1. wolframite-type ScNbO4 [P2/c], Mg on Sc's site, in the growth that favours it most: r2SCAN with HSE06 band edges (remark: further charges may be stable) formation energy with Fermi level in mid gap 0.15 eV
2. Zn$_{2}$IrZr [Pmmn, orthorhombic]: r2SCAN quadrupole coupling size (Ir) 165 MHz, highest NQR line (Ir) 84.6 MHz
3. GaBeCuSe$_{3}$ [Cm, monoclinic]: r2SCAN rms displacement at 298 K (Cu, a) 0.116 Å, rms displacement at 298 K (Cu, b) 0.119 Å, rms displacement at 298 K (Cu, c) 0.117 Å, rms displacement at 298 K (Be, a) 0.102 Å, rms displacement at 298 K (Be, b) 0.105 Å, rms displacement at 298 K (Be, c) 0.103 Å
4. Ir$_{4}$Mg$_{2}$Sc$_{2}$B [I4/mmm, tetragonal]: r2SCAN field gradient Vzz (Ir) 33.2 ×10²¹ V/m², field gradient's asymmetry (Ir) 0.14, quadrupole coupling size (Ir) 654 MHz, highest NQR line (Ir) 328 MHz
5. AuAg$_{2}$Mg$_{2}$ [C2/m, monoclinic]: r2SCAN field gradient Vzz (Au) -11.6 ×10²¹ V/m², field gradient's asymmetry (Au) 0.49, quadrupole coupling size (Au) 154 MHz, highest NQR line (Au) 79.9 MHz
6. SnIn$_{2}$Ir$_{2}$RuY$_{3}$ [Amm2, orthorhombic]: r2SCAN field gradient's asymmetry (Ru) 0.19, field gradient Vzz (Ir) 30.0 ×10²¹ V/m², field gradient's asymmetry (Ir) 0.28
7. LuYO$_{4}$ [Cm, monoclinic]: GW (G0W0 from r2SCAN) calculated band gap 6.60 eV
8. Ba2TmPaS6 [P21/c]: r2SCAN+rVV10 (remark: 4f levels left out) formation energy with spin-orbit coupling -2.328 eV/atom
9. Mn3Al10 [P63/mmc]: r2SCAN with spin–orbit coupling orbital moments (spins along c, Mn) 0.018 μB, orbital moments (spins along a, Mn) 0.018 μB
10. Al$_{0.875}$Ga$_{0.125}$As$_{0.75}$Sb$_{0.25}$/Al$_{0.625}$Ga$_{0.375}$P$_{0.5}$Sb$_{0.5}$ interface, pseudomorphic on InP(001): HSE06 with spin–orbit coupling (remark: the electron barrier from the first layer into the second and hole barrier from the first layer into the second missed their lab checks) electron barrier from the first layer into the second 0.047 eV
11. Bi$_{2}$In$_{6}$Pt [P$\bar{6}$2m, hexagonal]: r2SCAN+rVV10 field gradient Vzz (Pt) 3.12 ×10²¹ V/m², field gradient's asymmetry (Pt) 0.00
12. Pt$_{2}$Rh$_{8}$V [P$\bar{1}$, triclinic]: r2SCAN field gradient Vzz (Pt) 2.64 ×10²¹ V/m², field gradient's asymmetry (Pt) 0.78
13. MgB$_{2}$C$_{2}$ [Cmce, orthorhombic], aluminum substitutional on magnesium (AlMg), 8d site (0.15, 0, 0): HSE06 transition level above valence band (+1/0) 1.84 eV
14. CdAg$_{2}$F$_{6}$ [P$\bar{1}$, triclinic]: r2SCAN shifted to the HSE06 gap refractive index at long wavelengths 1.81, electronic permittivity 3.31, refractive index at 589 nm 1.92, birefringence at long wavelengths 0.441, birefringence at 589 nm 0.612, Abbe number 6.0
15. cubic AlSb(100) with a cubic InAs(100) overlayer, coincidence cell 2: HSE06 valence offset (film less substrate) -0.19 eV; vs experimental value: the interface of AlSb with InAs: valence band offset = 0.13 eV (in size)
16. SnGa$_{4}$O$_{7}$ [Pmn2$_{1}$, orthorhombic], gallium interstitial (Ga$_{i}$), under the most favorable growth conditions for the defect: r2SCAN with HSE06 band edges (remark: further charges may be stable) formation energy with Fermi level at valence band top (charge +1) -0.13 eV
17. GeSb$_{2}$Te$_{4}$ [R3m, rhombohedral], tellurium interstitial (Te$_{i}$): HSE06 (remark: further charges may be stable) transition level above valence band (0/-2) 0.09 eV, transition level below conduction band (0/-2) 0.32 eV
18. Hg0.4375Mg0.5625S/Al0.1875Ga0.8125P0.5625Sb0.4375 on Hg0.4375Mg0.5625S(110): HSE06 with spin–orbit coupling (remark: this method failed a lab check: barrier for electrons) electron barrier from the first layer into the second 0.885 eV
19. ordered Hf$_{0.5}$Zr$_{0.5}$O$_{2}$ [P$\bar{1}$, triclinic], zirconium interstitial (Zr$_{i}$), under the most favorable growth conditions for the defect: r2SCAN with HSE06 band edges (remark: further charges may be stable) formation energy with Fermi level in mid gap 0.75 eV
20. CrVC [Fdd2, orthorhombic]: r2SCAN with spin–orbit coupling magnetic anisotropy constant 0.11 MJ/m³, magnetic anisotropy energy 0.022 meV per magnetic atom
21. Ba$_{5}$Ge$_{2}$Sb [I4/mcm, tetragonal]: r2SCAN volume 39.4 Å³ per atom
22. ZnAuCs$_{2}$O [P2$_{1}$/m, monoclinic], 197Au nuclear gamma resonance (NGR) spectrum: r2SCAN+rVV10 quadrupole splitting (Au) -3.99 mm/s, field gradient Vzz (Au) -34.3 ×10²¹ V/m², field gradient's asymmetry (Au) 0.78
23. AuNiY [C2/m, monoclinic], 197Au nuclear gamma resonance (NGR) spectrum: r2SCAN quadrupole splitting (Au) -1.05 mm/s, field gradient Vzz (Au) -9.60 ×10²¹ V/m², field gradient's asymmetry (Au) 0.42
24. VCrRu [P4/nmm]: r2SCAN with spin–orbit coupling magnetic anisotropy constant -0.17 MJ/m³, magnetic anisotropy energy -0.020 meV per magnetic atom
25. MnCr3P6Te2O24 [P1]: r2SCAN+U magnetic moment 0.19 μB per atom
26. InBiBa$_{2}$S$_{5}$ [Cmc2$_{1}$, orthorhombic]: HSE06 with spin–orbit coupling undoped conductivity over relaxation time (900 K) 2.6e-05 ×10¹⁸ per Ω m s
27. AsTe [P-3m1], holes: r2SCAN with spin–orbit coupling (remark: The undoped crystal's own electrons and holes change the coefficient by 10 μV/K or more up to 10¹⁹ per cm³ at 300 K, up to 10²⁰ at 600 K and up to 10²⁰ at 900 K, and the second set's often at heavier doping and lower temperature too. Those values, of which some even have their sign reversed, hang on the overlap, and on giving electrons and holes the same relaxation time. r2SCAN can close a real gap) Seebeck coefficient at 600 K (doping 1e+18 per cm³) -23 μV/K, Seebeck coefficient at 600 K (doping 1e+19 per cm³) -14 μV/K, Seebeck coefficient at 600 K (doping 1e+21 per cm³) 37 μV/K
28. Eu5SiO4Cl6 [C2/c]: r2SCAN+U Curie temperature 3.9 K, mean field temperature 6.0 K, Curie Weiss temperature 5.8 K, magnon bandwidth 0.80 meV, spin wave stiffness 1.2 meV Å², exchange stiffness 0.05 pJ/m
29. AuRbTe$_{4}$ [C2/c, monoclinic], 197Au nuclear gamma resonance (NGR) spectrum: r2SCAN+rVV10 quadrupole splitting (Au) 3.00 mm/s, field gradient Vzz (Au) 28.2 ×10²¹ V/m², field gradient's asymmetry (Au) 0.18
30. BaSr2Ga2 [Cmc21]: r2SCAN+rVV10 states at the Fermi level 0.55 per eV per atom
31. Ca$_{3}$Ge$_{2}$ [P4/mbm, tetragonal]: r2SCAN magnetic moment 0.00 μB per atom
32. IrCo$_{2}$O$_{6}$ [P4$_{2}$/mnm, tetragonal]: r2SCAN+U quadrupole coupling size (Ir) 795 MHz, highest NQR line (Ir) 405 MHz